First-principles data

At the ωB97X-D3(BJ) level, an intermediate of the gas-phase oxidative addition Ru(chd)(CO)2 + H2 → RuH2(chd)(CO)2 (singlet, with both the old and the new bonds; chd: 1,3-cyclohexadiene) shows an entropy at 298 K and 1 bar relative to the separated reactants of -122.6 J/(mol K) and a total Hirshfeld charge on the first reactant's atoms of -0.01 e. According to PBEsol (partly with r²SCAN force constants) + T-matrix and Boltzmann transport, Mg_{i} in diamond (C) (q = +2, n_def = 1 × 10²⁰ cm⁻³, no scattering by free carriers) (remark: the same calculation in r2SCAN missed its lab check on dopants that give free carriers; from a small supercell, whose images affect the defect strongly) has a mean phonon-defect scattering rate from the force-constant change alone (4 THz) of 1.2 ns⁻¹, a mean phonon-defect scattering rate from the force-constant change alone (6 THz) of 6.9 ns⁻¹, a mean phonon-defect scattering rate from the force-constant change alone (8 THz) of 27 ns⁻¹, a mean phonon-defect scattering rate from the force-constant change alone (12 THz) of 160 ns⁻¹, a mean phonon-defect scattering rate from the force-constant change alone (16 THz) of 190 ns⁻¹ and a mean phonon-defect scattering rate from the force-constant change alone (24 THz) of 280 ns⁻¹. At the DFT-PBEsol level, W_4/1T-PtSe2 (monolayer) (lowest-energy structure found, unreacted with the surface) (remark: the same calculation in r2SCAN+rVV10 missed its lab check; includes a reaction with the surface; rests on an intact structure that is metastable against reacting with the surface) shows a binding energy per atom against isolated adatoms (positive if bound) of -1.53 eV. According to RPBE, the bcc Mo Σ13(431)[-111] symmetric tilt GB with C solute (areal solute density 0.99 atoms/nm²) (remark: the same calculation in r2SCAN missed its lab check) has a segregation energy from its most stable site in bulk Mo (negative if bound) (most stable site) of -1.56 eV. At the rev-vdW-DF2 level, Nb(CH3)Cl/NbSi2(10-12) (Si-terminated) shows a Nb-Cl bond length within the adsorbate of 2.33 Å. According to PBE0-D3(BJ)/SMD//B3LYP-D4 with no outer waters and a literature proton hydration energy, the aqueous half-reaction [CoF4(H2O)2]⁻ + e⁻ ⇌ [CoF4]²⁻ + 2 H2O (remark: the same calculation in ωB97M-V/SMD missed its lab check; the method's mean absolute error on like measurements is 0.38 V) has a standard reduction potential vs SHE of 1.53 V. According to RPBE on r²SCAN geometries, W migration by the vacancy mechanism in TiSi2 (Fddd) (on Ti's site, paired with a vacancy of Ti, axes a < b < c, rich limits set by the pure elements or spontaneous vacancies, ignoring other compounds) (remark: the same calculation in r2SCAN missed its lab check; diffusion in real samples may be far faster) has an activation energy of diffusion with equilibrium vacancies (Ti-rich) of 8.88 eV and an activation energy of diffusion with equilibrium vacancies (Si-rich) of 7.33 eV. According to ωB97M-V/SMD//B3LYP-D4, Si(SiH3)F2-SiH3 + H2O (F⁻-assisted aqueous Si–Si cleavage, Si cluster model) (3 extra explicit H2O, [etchant] = 1 M, associative pathway) (remark: this method missed its lab check) has a gas-phase electronic part of the Gibbs energy barrier at 25 °C of 61.4 kJ/mol, a continuum solvation part of the Gibbs energy barrier at 25 °C of 17.5 kJ/mol, a zero-point part of the Gibbs energy barrier at 25 °C of -11.4 kJ/mol, a thermal enthalpy part of the Gibbs energy barrier at 25 °C of -4.4 kJ/mol and an entropic (-TΔS) part of the Gibbs energy barrier at 25 °C of 6.9 kJ/mol. At the r²SCAN+rVV10 level, RuO4 adsorbed on amorphous SiO2 bearing 4.1 fluorine atoms per square nanometer (cell footprint 1.45 nm²) (remark: one patch of a glass that a learned potential made; the slab has a lower form) shows a change in the cell's dipole moment on adsorption (positive if its positive end points outward) of 0.02 e Å, a zero-point correction to the adsorption energy of 0.02 eV and a harmonic entropy of adsorption (250 °C, 1 bar) of -136 J/(mol K). At the r²SCAN molecular dynamics level, the recoil ejection of SiCl from the surface of Cl-modified Si(100) (3.4 Cl atoms/nm² added to the clean p(2×2) buckled-dimer surface) (recoil: 9.252 eV to whole SiCl, direction: outward normal, Si-Si bonds to surface: 3, depth of group's Si below highest atom: 1.94 Å, cell: 1.18 nm², temperature: 0 K, one trajectory) shows a force pulling the SiCl back (at 119.84 fs) of 0.55 eV/Å and a force pulling the SiCl back (at 157.23 fs) of 0.18 eV/Å. According to PBEsol + Kubo-Greenwood, H randomly substituted for C in CTa (Fm-3m, no. 225) (12.0 defects per 100 lattice sites, i.e. 24% of the C sublattice, static lattice, directionally averaged) (remark: not checked against measurements) has a residual resistivity of 137 μΩ cm and a residual resistivity per defect concentration of 11 μΩ cm per % of sites. According to RPBE ΔSCF on r²SCAN+rVV10 geometries, an O atom (in OH; bonded to H, and to Ta of the surface) of reacted acetic acid (split into C2H3O (on Ta) and OH (on Ta)) on TaN(100) (cubic, clean, distorted) (adsorbed at an areal density of 0.65/nm²) (remark: its lab check passed, but had no case like this; the thin slab distorts; the surface is metastable, as it has a lower form; the slab is probably too thin, so it may be 0.4 eV off; other products may be lower) has a core-level O 1s binding energy (from the Fermi level, calibrated to one measured line) of 531.32 eV.